Simulation summary

1. (Na, Ta) co-substituted perovskite SrTiO3 (4 Na on Sr sites and 4 Ta on Ti sites per 8 formula units), one SQS supercell relaxed to zero stress, P1 symmetry: r2SCAN+rVV10 (remark: not checked against measurements) average bond length dav of Sr 2.680 angstrom, shortest nearest-neighbour bond length at Sr sites 2.522 angstrom, CN_eff(Sr) 10.4, max. Sr displacement from ideal site 0.20 angstrom, average bond length dav of Na 2.611 angstrom, shortest nearest-neighbour bond length at Na sites 2.429 angstrom
2. (Ca, Zr) co-substituted perovskite SrTiO3 (1 Ca on Sr sites and 1 Zr on Ti sites per 8 formula units), one SQS supercell relaxed to zero stress, P1 symmetry: r2SCAN+rVV10 (remark: not checked against measurements) average bond length dav of Sr 2.711 angstrom, shortest nearest-neighbour bond length at Sr sites 2.510 angstrom, CN_eff(Sr) 10.5, max. Sr displacement from ideal site 0.12 angstrom, average bond length dav of Ca 2.604 angstrom, shortest nearest-neighbour bond length at Ca sites 2.405 angstrom